Calculated properties

Formula, Space group, System, Method, Result
HfN, Fm-3m, Mn migration by the interstitial mechanism, DFT-r2SCAN, "Bader charge on Mn in the most stable configuration 0.25 e; μ(Mn) in the lowest-energy state 0.0 Bohr magnetons; defect-induced volume change upon relaxation, lowest-energy state 17.1 Å3; d_min(Mn-N) in the lowest-energy configuration 1.94 Å; d_min(Mn-Hf) in the lowest-energy configuration 2.07 Å"
zinc telluride (ZnTe), "F-43m, #216", "substitutional Mn solute on the Zn site at a coherent (111) twin boundary, a rotation twin, charge 0", DFT-r2SCAN, QTAIM charge of Mn in the site adjacent to the fault plane 0.97 e; shortest interatomic distance from Mn at the site adjacent to the fault plane (closest site) 2.714 Å; QTAIM charge of Mn at a site remote from the fault 0.97 e; dNN(Mn) far from the fault 2.711 Å; relaxation volume far from the fault 6.1 Å3
single Mn atom on freestanding pristine monolayer GaSe, -, where it lands, r2SCAN+rVV10, "QTAIM charge of Mn 0.85 e; Hirshfeld spin population of Mn, N↑ − N↓ 3.90 Bohr magnetons; net spin moment 3 Bohr magnetons; shortest Mn–Ga interatomic distance 2.38 Å; shortest Mn–Se interatomic distance 2.42 Å"
lone Mn atom on a substrate-free pristine 1T-HfS2 single layer, -, where it lands, r2SCAN+rVV10, "QTAIM charge of Mn 1.01 e; Hirshfeld spin population of Mn, N↑ − N↓ 3.95 Bohr magnetons; net spin moment 3 Bohr magnetons; shortest Mn–S interatomic distance 2.26 Å; shortest Mn–Hf interatomic distance 3.06 Å"
"single Mn atom on defective monolayer h-BN (free-standing, single N vacancy)", -, where it lands from below, r2SCAN+rVV10, "QTAIM charge of Mn 0.21 e; Hirshfeld spin population of Mn, N↑ − N↓ 2.57 Bohr magnetons; net spin moment 2 Bohr magnetons; shortest Mn–B interatomic distance 1.98 Å"
one manganese atom on an unsupported 1H-phase WSe2 monolayer with one selenium vacancy on the upper side, -, where it lands from below, r2SCAN+rVV10, "QTAIM charge of Mn 0.70 e; Hirshfeld spin population of Mn, N↑ − N↓ 5.40 Bohr magnetons; net spin moment 5 Bohr magnetons; shortest Mn–Se interatomic distance 2.63 Å"
ZnS, F-43m, "Mn on Zn's site at the intrinsic stacking fault on (111), charge 0", DFT-r2SCAN, QTAIM charge of Mn in the site adjacent to the fault plane 1.23 e; shortest interatomic distance from Mn at the site adjacent to the fault plane (closest site) 2.397 Å; QTAIM charge of Mn at a site remote from the fault 1.23 e; dNN(Mn) far from the fault 2.393 Å; relaxation volume far from the fault 4.2 Å3
Al3Sc, Pm-3m, "Mn migration by the vacancy mechanism, on Al's site, paired with a vacancy of Al", DFT-r2SCAN, net Bader charge of the Mn atom in the transition state -0.27 e; local magnetic moment on Mn in the transition state 3.88 Bohr magnetons; saddle-point relaxation volume 3.8 Å3; shortest Mn-Al interatomic distance at the saddle point 2.79 Å; shortest Mn-Sc interatomic distance at the saddle point 2.93 Å
dimolybdenum nitride (Mo2N), "I4_1/amd, #141", "Mn diffusion via vacancies, on Mo's site, paired with a vacancy of Mo", DFT-r2SCAN, net Bader charge of the Mn atom in the transition state 0.74 e; local magnetic moment on Mn in the transition state 2.98 Bohr magnetons; saddle-point relaxation volume -0.6 Å3; shortest Mn-N interatomic distance at the saddle point 1.99 Å; shortest Mn-Mo interatomic distance at the saddle point 2.43 Å
TiAlN2, "I4_1/amd, #141", "diffusion of interstitial Mn, an ordered alloy", DFT-r2SCAN, "Bader charge on Mn in the most stable configuration -0.17 e; μ(Mn) in the lowest-energy state 1.58 Bohr magnetons; defect-induced volume change upon relaxation, lowest-energy state 20.2 Å3; d_min(Mn-N) in the lowest-energy configuration 1.84 Å; d_min(Mn-Al) in the lowest-energy configuration 2.13 Å; d_min(Mn-Ti) in the lowest-energy configuration 2.28 Å"
gallium antimonide (GaSb), "F-43m, #216", "Mn_Ga at the (111) intrinsic stacking fault, charge -1", DFT-r2SCAN, QTAIM charge of Mn in the site adjacent to the fault plane 0.77 e; shortest interatomic distance from Mn at the site adjacent to the fault plane (closest site) 2.686 Å; QTAIM charge of Mn at a site remote from the fault 0.76 e; dNN(Mn) far from the fault 2.677 Å
tantalum disilicide (TaSi2), "P6_222, #180", Mn_Si, DFT-r2SCAN, q_Bader(Mn) 0.33 e; Mn magnetic moment 3.38 Bohr magnetons; defect relaxation volume 3.5 Å3; d_min(Mn-Si) 2.54 Å; d_min(Mn-Ta) 2.67 Å
one Mn atom on free-standing monolayer 1H-MoSe2 with a vacancy of one Mo and all its six Se neighbours, -, where it lands, r2SCAN+rVV10, "QTAIM charge of Mn 0.64 e; Hirshfeld spin population of Mn, N↑ − N↓ 4.38 Bohr magnetons; net spin moment 3 Bohr magnetons; shortest Mn–Se interatomic distance 2.47 Å; shortest Mn–Mo interatomic distance 2.81 Å"
single Mn atom on free-standing graphene with a six-atom vacancy (one ring removed) whose 6 edge atoms are each terminated by one H, -, where it lands, r2SCAN+rVV10, "QTAIM charge of Mn 0.65 e; Hirshfeld spin population of Mn, N↑ − N↓ 5.20 Bohr magnetons; net spin moment 5 Bohr magnetons; shortest Mn–C interatomic distance 2.28 Å"
ruthenium (Ru), "P6_3/mmc, #194", Mn substituting for Ru at the unstable stacking fault for 1/3[-12-10] slip on (10-10), DFT-r2SCAN, QTAIM charge of Mn in the site adjacent to the fault plane 0.74 e; shortest interatomic distance from Mn at the site adjacent to the fault plane (closest site) 2.536 Å; QTAIM charge of Mn at a site remote from the fault 0.69 e; dNN(Mn) far from the fault 2.644 Å; relaxation volume far from the fault -0.3 Å3
single Mn atom on freestanding pristine hexagonal bilayer SiO2, -, where it lands, r2SCAN+rVV10, "QTAIM charge of Mn 0.06 e; Hirshfeld spin population of Mn, N↑ − N↓ 5.03 Bohr magnetons; net spin moment 5 Bohr magnetons; shortest Mn–O interatomic distance 3.94 Å; shortest Mn–Si interatomic distance 4.64 Å"